Simulation summary

* amorphous SiO₂ surface with an OH density of 4.1 nm⁻², reaction O-H* + Hf(OtBu)4 → O-Hf(OtBu)3* + tBuOH (Hf(OtBu)4 = tetrakis(tert-butoxo)hafnium) at a full inhibitor layer of acetic acid (bound by AcOH + OH* → C2H3O2* + H2O; 3.4 per nm²), 1.45 nm² cell: ωB97M-V//r2SCAN+rVV10 (remark: not checked against measurements; one patch of a glass that a learned potential made; the slab has a lower form) reaction energy (from the separated reactants to the adsorbed products) -0.79 eV
* gas-phase ion-pair formation e⁻ + SiCl2(OtBu) → SiCl2⁻ + OtBu⁺ (rearranged) + e⁻: ωB97M-V//ωB97X-D3(BJ) (remark: not checked against measurements) thermochemical threshold energy at 0 K 7.71 eV
* bare TiN(100) versus amorphous Si3N4 with 4.3 NH2 and 4.3 NH per nm², initial uptake of RuO4 after the inhibitor ethanethiol (100 Pa; a full layer wherever it stays), precursor at 10 Pa: transition-state theory on r2SCAN+rVV10 (no better than guessing on published processes) (remark: this method missed its lab check on sticking probabilities; first steps on ideal surfaces, not a film's selectivity; one patch of a glass that a learned potential made; the limits are for a further step that takes 1 s or no time; the slab has a lower form; this approach missed its lab check on selectivity; uptake on TiN(100) is rough) lower limit of log10 of the uptake rate on TiN(100) over that on Si3N4 (150 °C) 7.5, lower limit of log10 of the uptake rate on TiN(100) over that on Si3N4 (250 °C) 6.9, lower limit of log10 of the uptake rate on TiN(100) over that on Si3N4 (350 °C) 6.4, upper limit of log10 of the uptake rate on TiN(100) over that on Si3N4 (150 °C) 10.4, upper limit of log10 of the uptake rate on TiN(100) over that on Si3N4 (250 °C) 9.2, upper limit of log10 of the uptake rate on TiN(100) over that on Si3N4 (350 °C) 8.4
* H₂ adsorbate on TiN(111) with a mixed O/O-H termination (2:1) that completely fills the next-layer N sites, coverage 1.08 per nm², intact: rev-vdW-DF2 (remark: not checked against measurements; an idealized termination) adsorption energy (negative if bound) -0.08 eV
* MoF6 adsorbed on Si-terminated hexagonal MoSi2(10-11): detailed balance with unit sticking on r2SCAN+rVV10//rev-vdW-DF2 (remark: the same calculation in rev-vdW-DF2 missed its lab check on binding energies; the surface itself rearranges) log10 of the desorption rate constant in s⁻¹ (200 °C) -12.7, log10 of the desorption rate constant in s⁻¹ (300 °C) -7.9, log10 of the desorption rate constant in s⁻¹ (400 °C) -4.5
* Ru(0001) (clean surface), reaction Ru(EtCp)2 → C14H17Ru* + H* (by C-H scission; Ru(EtCp)2 = bis(ethylcyclopentadienyl)ruthenium) at a full inhibitor layer of 1,2-ethanedithiol (bound by ethanedithiol → C2H5S2* + ½ H2; 3.2 per nm²), 1.57 nm² cell, gas at 10 Pa: transition-state theory on optB88-vdW//r2SCAN+rVV10 (remark: not checked against measurements; other bonds change too; the inhibitors move aside, over an unknown barrier; with estimated vibrations) log10 of the reverse rate constant in s⁻¹ (250 °C) 9.7
* PH on Pt(111): rev-vdW-DF2 shortest bond from adsorbate P to surface Pt 2.22 Å, P-H bond length within the adsorbate 1.43 Å
* amorphous InGaZnO₄ (a-InGaZnO₄), O atom (neighbours Ga at 1.93 Å (which has 5 O), Zn at 2.15 Å (4 O), In at 2.23 Å (6 O), In at 2.23 Å (4 O); 2.47 Å from the defect) at an O vacancy (charge +2; the missing O was bonded to 1 In, 1 Ga and 1 Zn; nearest metals Ga at 2.1 Å, Zn at 2.1 Å, In at 2.5 Å, Ga at 3.0 Å and Zn at 3.4 Å): LAK on r2SCAN geometries (remark: such values missed their lab check; a learned potential made the glass) quadrupole coupling C_Q of ¹⁷O 2.91 MHz, field-gradient asymmetry η 0.44
* decomposition of adsorbed Al(N(CH₃)₂)3Br to adsorbed Al(N(CH₃)₂)2Br and adsorbed N(CH₃)₂ on Al₃Ti(110) with Al termination: rev-vdW-DF2 (remark: this method puts whole depositions too far uphill) reaction energy (each species adsorbed separately) -0.96 eV
* monoclinic ZrHfO₄ in Pc, No. 7, La-on-Hf substitution (La_Hf), polar orthorhombic phase, Hf and Zr in alternate (001) planes, charge 0, spin 1/2, about C1 symmetry, nucleus: Zr with 7 O at 2.03 to 2.27 Å, 2.27 Å from the atom with the most spin: PBEsol on HSE06 geometries (remark: a lower, rearranged state exists; the defect's images may have set the spin's place; the isotropic part is numerically unsure by about 3 MHz; the isotropic part lacks core polarization) isotropic ⁹¹Zr hyperfine coupling a 4.13 MHz
* reaction WFCl₅(g) + e⁻ → WCl₅⁻(g) + F(g): PBE0-D3(BJ)//ωB97X-D3(BJ) (remark: not checked against measurements) thermochemical threshold energy at 0 K 0.42 eV
* gas-phase reaction Hf(CH3)2Cp2 + Si(OH)(CH3)(OSiH3)2 → Hf(OSi(CH3)(OSiH3)2)(CH3)2Cp + CpH, second reactant: a molecular model of a silanol beside a methyl; surface modeled: a low-k organosilicate: transition-state theory with Eckart tunneling on PW6B95-D3(BJ)//ωB97X-D3(BJ) (remark: not checked against measurements; part of the path wasn't followed, so the barrier may be higher) log10 of the rate constant in cm³ molecule⁻¹ s⁻¹ (100 °C, high-pressure limit) -25.4, log10 of the rate constant in cm³ molecule⁻¹ s⁻¹ (200 °C, high-pressure limit) -23.8, log10 of the rate constant in cm³ molecule⁻¹ s⁻¹ (300 °C, high-pressure limit) -22.6, log10 of the rate constant in cm³ molecule⁻¹ s⁻¹ (400 °C, high-pressure limit) -21.8
* Zn-site Al with added H close to the a-HfO₂/a-InGaZn₄O₇ interface, 0.1 Å into the amorphous InGaZn4O7 from interface 1: DFT-HSE06 (remark: one site in one model; not checked against measurements) binding energy (positive if bound) relative to interstitial H 5.8 Å into the amorphous InGaZn4O7 (Fermi level at the VBM of amorphous InGaZn4O7) 0.47 eV, binding energy (positive if bound) relative to interstitial H 5.8 Å into the amorphous InGaZn4O7 (Fermi level at the CBM of amorphous InGaZn4O7) 0.47 eV
* amorphous indium gallium zinc oxide with an atomic ratio of In:Ga:Zn = 5:1:3, In atom (bonded to 5 O; 3.50 Å from the defect) at an O vacancy (charge +2; the missing O was bonded to 2 In and 1 Zn; nearest metals Zn at 2.0 Å, In at 2.4 Å, In at 2.5 Å, In at 3.4 Å and In at 3.5 Å): DFT-r2SCAN (remark: such values missed their lab check, which had only other elements; a learned potential made the glass) quadrupole coupling C_Q of ¹¹⁵In -299 MHz, field-gradient asymmetry η 0.31
* amorphous In-Ga oxide (In:Ga = 1:2), O atom (of a hydroxyl; neighbours Ga at 1.89 Å (which has 4 O), Ga at 2.00 Å (5 O); H at 0.973 Å; 0.97 Å from the defect) at an O vacancy holding two H (charge +2; as one H on metal and a hydroxyl; the missing O was bonded to 4 Ga; nearest metals Ga at 1.8 Å, Ga at 2.0 Å, Ga at 2.2 Å, Ga at 2.2 Å and Ga at 3.3 Å): HSE06 on r2SCAN geometries (remark: such values missed their lab check; a learned potential made the glass) quadrupole coupling C_Q of ¹⁷O 7.71 MHz, field-gradient asymmetry η 0.57
* freestanding (110)-oriented HfO₂ thin film 8 cation layers thick, cut from the ferroelectric orthorhombic Pca2_1 phase, polar axis c, with 1 × (3 O replaced by 2 N) on each face per 36 Å² cell: one-shot HSE06 on r2SCAN+rVV10 orbitals and geometries (remark: not checked against measurements) surface energy (mean of both faces, relative to the crystal and free NH3 and H2O at 0 K) 3.49 J/m2, energy relative to the bulk monoclinic (P21/c) phase and free NH3 and H2O at 0 K 1065.1 meV per cation, energy of the crystal that it was cut from relative to the bulk monoclinic (P21/c) phase 71.9 meV per cation, energy change from the bare film (per 3 O replaced by 2 N, taking up NH3 and giving off H2O, negative if favorable) 4.138 eV, change in ionisation energy from the bare film (from the bulk band edge, mean of both faces) -0.12 eV
* gaseous InMe3(py), name: trimethyl(pyridine)indium: ωB97X-D3(BJ) Hirshfeld charge on the In atom 0.48 e, Hirshfeld charge on each methyl ligand -0.24 e, Hirshfeld charge on the pyridine ligand 0.25 e
* electron-impact cracking of TaHCl₃ gas to TaHCl₂⁺ + Cl + 2e⁻: r2SCAN-D4//ωB97X-D3(BJ) (remark: not checked against measurements) thermochemical threshold energy at 0 K 12.43 eV
* cubic ScAl₃ in Pm-3m, No. 221, free-standing [110] nanowire (d = 0.95 nm), 24 atoms per repeat, as Al18Sc6: DFT-r2SCAN share of the bulk's bonds lost in the ideal cut (bonds of up to 3.47 Å) 28 %, share of undercoordinated atoms in the ideal cut 75 %
* hydroxylated m-ZrO₂(-111) slab with 4.5 bridge-bonded OH per nm² of surface, Cl atom (bonded to Zr of the surface; accepting 2 H bonds from O) of reacted HCl (split into Cl (on Zr) and H (on O)), coverage 0.75 per nm²: r2SCAN ΔSCF on r2SCAN+rVV10 geometries (remark: not checked against measurements; other products may be lower) core-level Cl 2p3/2 binding-energy shift (relative to Cl bonded to H in gaseous HCl) -4.50 eV, initial-state part of the Cl 2p3/2 shift (relative to Cl bonded to H in gaseous HCl) -1.84 eV, final-state (screening) part of the Cl 2p3/2 shift (relative to Cl bonded to H in gaseous HCl) -2.66 eV
* amorphous Al₂O₃ surface with an OH density of 7.2 nm⁻², reaction [C4H10O3Si]H* + MoO2Cl2 → [C4H10O3Si]MoO2Cl* + HCl at a full inhibitor layer of butyltrihydroxysilane (bound by Si(nBu)(OH)3 + OH* → SiC4H11O3* + H2O; 3.6 per nm²), 1.11 nm² cell, gas at 10 Pa: transition-state theory on optB88-vdW//r2SCAN+rVV10 (remark: not checked against measurements; an unconfirmed saddle; one patch of a glass that a learned potential made; the slab has a lower form; with estimated vibrations) Arrhenius activation energy of the reaction from the adsorbed state (400 °C) 0.82 eV, log10 of the rate constant of the reaction from the adsorbed state in s⁻¹ (400 °C) 7.1, log10 of the reaction probability per collision (400 °C) -5.0
* reaction Mo(OH)* → Mo* + OH* on Si-terminated Mo₃Si(110): r2SCAN+rVV10//rev-vdW-DF2 (remark: the same calculation in rev-vdW-DF2 missed its lab check) activation barrier from the adsorbed reactant 0.69 eV
* the aqueous cleavage of the Si-Si bond of SiH(OH)-Si on an edge of a ten-atom cage cut from silicon and capped with H, as on a (100) face (a cluster model of silicon) by OH⁻, 3 further explicit waters, etchant at 1 mol/L, associative path: PBE0-D3(BJ)/SMD//B3LYP-D4 (remark: this method missed its lab check) Gibbs energy barrier at 25 °C (largest rise from the reactants or any minimum reached first) 65.8 kJ/mol, log10 of the Eyring rate per bond in s⁻¹ (25 °C, 1 mol/L of etchant) 1.3
* gas-phase reaction Ga(OMe)3 + H2S → Ga(OMe)2(SH) + MeOH: ωB97M-V//PBE0-D3(BJ) (remark: not checked against measurements) reaction enthalpy at 298 K -37.7 kJ/mol, Gibbs energy of reaction at 298 K and 1 bar -42 kJ/mol, Gibbs energy of reaction at 500 K and 1 bar -46 kJ/mol, Gibbs energy of reaction at 700 K and 1 bar -51 kJ/mol
* the gas-phase dissociation ZrCl3(OEt) → ZrCl2(OEt) + Cl: PBE0-D3(BJ)//ωB97X-D3(BJ) (remark: not checked against measurements) bond dissociation energy at 0 K 4.96 eV
* gas-phase dissociative electron attachment e⁻ + BuPO3H2 → CH3CH2CH2CH2PO2OH + H⁻, parent molecule: butylphosphonic acid: CCSD(T)//ωB97X-D3(BJ) (remark: not checked against measurements) thermochemical threshold energy at 0 K 4.19 eV
* AlN(0001) with NH₃ adsorbed on a quarter of the first-layer Al atoms and NH₂ on all the others, surface Al atom (bonded to 3 N, and to F of the adsorbate; 1.9 Å below the adsorbate-free surface's top heavy atom) beside reacted HF (split into F (on Al) and H (on N)), coverage 1.00 per nm²: PBEsol ΔSCF on r2SCAN+rVV10 geometries (remark: its lab check passed, but had no case like this; the slab has an unscreened polarization field; the slab's own field lowers the top's lines by roughly 0.55 eV against the substrate's; other products may be lower) core-level Al 2p3/2 binding-energy shift (relative to the substrate's own line) 0.02 eV
* Al(CH₃)Cl on Rh(111): rev-vdW-DF2 (remark: some starts fell apart, so it may be short-lived) net Bader charge on the adsorbate 0.75 e, work function change on adsorption (one adsorbate per 1.01 nm²) -0.17 eV, highest harmonic wavenumber of the adsorbate 3028 cm-1
* hexagonal WC in P-6m2, No. 187, Na diffusing by the vacancy mechanism, on W's site, paired with a vacancy of W: DFT-r2SCAN (remark: not checked against measurements; may not be converged with the cell's size) solute-vacancy binding energy (positive if they attract) 1.02 eV
* rutile SnO₂, diffusion of the Si_Sn-V_Sn complex, path: the lowest for long-range travel along one line, charge -4: DFT-r2SCAN (remark: a rival form or path lies close; not checked against measurements) migration volume (positive if pressure raises the barrier) 3.7 Å³, slope of the migration barrier with tensile biaxial strain in the (001) plane -220 meV/%, slope of the migration barrier with tensile strain under uniaxial stress along [100] (minimum over orientations) -47 meV/%, slope of the migration barrier with tensile strain under uniaxial stress along [100] (maximum over orientations) -41 meV/%
* Si–C bond cleavage by aqueous OH⁻ in the low-k organosilicate cluster model Si(OSiH₃)(OH)₂-CH₃, 3 further explicit waters, etchant at 1 mol/L, associative path: B3LYP-D4/C-PCM (remark: this method missed its lab check; B3LYP-D4 and ωB97M-V disagree, so the saddle may be misplaced) Gibbs energy rise at 25 °C (between the two points that set ωB97M-V's barrier) 164.8 kJ/mol
* single carbon atom adsorbed on a suspended InSe monolayer: dielectric-dependent range-separated hybrid r2SCAN (remark: the defect holds the carrier little better than the perfect sheet does; the same atoms are lower as another defect; such values missed their lab check) transition level above valence band (+2/+1) -0.25 eV, transition level below conduction band (+2/+1) 3.43 eV, transition level relative to the vacuum level (+2/+1) -7.20 eV